According to hybrid DFT (HSE06), an O-on-Bi substitution in Bi4Mg5Ba [P-3m1, #164] (site 2d at 1/3 2/3 0.4) has a (0/+) defect level above the top of the valence band of 0.48 eV, a (0/+) defect level below the bottom of the conduction band of 0.11 eV, a (-/0) defect level above the top of the valence band of 0.53 eV and a (-/0) defect level below the bottom of the conduction band of 0.06 eV.

At the r²SCAN+rVV10 with HSE06 band edges level, a F-on-S substitution in SnCdAg2S4 [I-42m, #121] (in the growth that favours it most) shows a formation energy ΔE_f with the Fermi level at the center of the bandgap of 1.01 eV.

According to r²SCAN with HSE06 band edges, an O-site vacancy in Zr3La4O12 [P1, #1] (site 1a at 0.66 0.49 0.18, in the growth that favours it most) has a defect formation energy ΔH_D,q (q = +2, E_F = E_V) of -7.84 eV, a defect formation energy ΔH_D,q (q = +1, E_F = E_V) of -3.79 eV, a defect formation energy ΔH_D,q (q = 0, E_F = E_V) of 0.57 eV, a defect formation energy ΔH_D,q (q = -1, E_F = E_V) of 5.19 eV and a defect formation energy ΔH_D,q (q = -2, E_F = E_V) of 10.41 eV.

According to r²SCAN+rVV10 with HSE06 band edges, Cd4MgS5 [I-4, #82] has a p-type doping limit above the VBM of 0.12 eV and an n-type doping limit (E_CBM − E_F) of -0.64 eV.

According to hybrid DFT (HSE06), an Y–F defect pair (Y_{Zr}–F_{O}) in zircon (ZrSiO4) has a binding energy of the complex (p-type limit, E_F = E_v, positive = bound) of 0.26 eV, a binding energy of the complex (E_F = E_v + E_g/2, positive = bound) of 0.56 eV and a binding energy of the complex (neutral defects, positive = bound) of 6.05 eV.

According to r²SCAN with HSE06 band edges, a Si-on-N substitution in Be2SrN2 [I4/mcm, #140] (in the growth that favours it most) has a defect formation energy ΔH_D,q (q = +3, E_F = E_V) of -0.55 eV, a defect formation energy ΔH_D,q (q = +2, E_F = E_V) of 1.58 eV, a defect formation energy ΔH_D,q (q = 0, E_F = E_V) of 5.11 eV and a defect formation energy ΔH_D,q (q = -1, E_F = E_V) of 7.53 eV.

According to DD-RSH-CAM, N on S's site in LaBiCu2O2S2 [P4mm] (site 1a at 0 0 0.51) has a (-/0) defect level above the top of the valence band of 0.97 eV and a (-/0) defect level below the bottom of the conduction band of 0.79 eV.

According to DFT (r2SCAN), the (100) face of BiMgO5As [P-1, #2] (top layer BiO, then O, from the bulk band edges) has an electron affinity χ of 2.25 eV.

At the r²SCAN with HSE06 band edges level, a Zr-on-Dy substitution in DyLi3Sb2 [P-3m1, #164] (in the growth that favours it most) shows a defect formation energy ΔH_D,q (q = +1, E_F = E_V) of 0.60 eV, a defect formation energy ΔH_D,q (q = 0, E_F = E_V) of 0.60 eV and a defect formation energy ΔH_D,q (q = -1, E_F = E_V) of 1.06 eV.

According to DFT (r2SCAN), the (110) face of TaLi5O5 [C2/m, #12] (top layer a half layer of O, then Li) has a surface energy γ of 0.87 J/m2.

At the r²SCAN+rVV10 with HSE06 band edges level, a K-site vacancy in KSb [P21/c, #14] (site 4e at 0.24 0.67 0.53) (remark: further charges may be stable) shows a number of unpaired electrons (q = 0) of 1 and a number of unpaired electrons (q = -1) of 0.00.

According to r²SCAN with HSE06 band edges, a Ta-site vacancy in Co5Ta4As5 [I-4, #82] has an E_ZPL (hole capture, initial charge -2) of 1.13 eV, a Franck–Condon shift for hole capture at charge -2 of 0.16 eV, an average phonon energy for hole capture in charge state -2 of 26 meV, a Huang–Rhys factor S (lower bound, hole capture, q = -2) of 6.0, a crossing-point barrier for nonradiative multiphonon hole capture by the center in charge state -2 of 1.49 eV and a photoluminescence peak energy for radiative recombination of a valence-band hole with the defect in charge state -2 of 0.97 eV.

According to r²SCAN with HSE06 band edges, an Al-on-Zn substitution in ZnBa2O3 [C2/c, #15] (in the growth that favours it most) has a defect formation energy ΔH_D,q (q = +1, E_F = E_V) of -2.74 eV.

At the r²SCAN with HSE06 band edges level, a Ba-site vacancy in La3Ba4F17 [P1, #1] (site 1a at 0.04 0.63 0.79) (remark: further charges may be stable) shows an emission FWHM at 300 K for electron capture in charge state -1 of 0.99 eV.

According to DFT (r2SCAN), the (101) face of Al2Zn2Ca [I4/mmm, #139] (top layer Ca, then Al) has a work function of 2.65 eV.

At the r²SCAN+rVV10 with HSE06 band edges level, Re on Ge's site in α-GeTe [R3m] shows a number of unpaired electrons (q = +2) of 3, a number of unpaired electrons (q = +1) of 2, a number of unpaired electrons (q = 0) of 1 and a number of unpaired electrons (q = -1) of 0.00.